First-principles data

CHGNet 0.3.0 (machine-learned potential) predicts that orthorhombic Ba₂HfZrF₁₂ (C222) (+1.5% isotropic strain within the (100) plane) has an average volume per atom of 15.9 A^3/atom.